DFT results

According to r²SCAN+U, VO [Pmmn] has a shear modulus of 105 GPa, a Young's modulus of 264 GPa, a Poisson ratio of 0.26, a density of 5.55 g/cm³, a hydrostatic bulk modulus of 178 GPa and a universal anisotropy index of 1.5. Measurements on VO (Fm-3m) find a density of 5.5 g/cm³.
At the r2SCAN level, Sc8CuGa2 [C2/m] shows an elastic constant (C46) of 4.0 GPa.
At the r²SCAN+U level, Cu6CoO8 [Fm-3m] shows a magnetisation of 0.063 T and a spin polarisation at Fermi level of 100 %.
According to r2SCAN, MgPd3As [C2/m] has a reflectance (450 nm) of 55 %, a reflectance (550 nm) of 58 %, a reflectance (633 nm) of 62 % and a reflectance (650 nm) of 62 %.